Simulation summary

Compound	System	Method	Remark	C-O bond length within the adsorbate [Å]	Mo-N bond length within the adsorbate [Å]	N-O bond length within the adsorbate [Å]
MoCp(CO)(NO) adsorbed on Mo(110) precovered with 11.4 O per nm²	1.75 nm² cell	rev-vdW-DF2	the layer rearranges into a higher form than its reference, and a lower one may exist; the layer has a lower arrangement that the search missed	1.26	2.10	1.41